Rh2O3(II)-type aluminum oxide
functional: a fit to the RPA's screening (on r2SCAN's bands)
inverse range of the screening: 1.50 Å⁻¹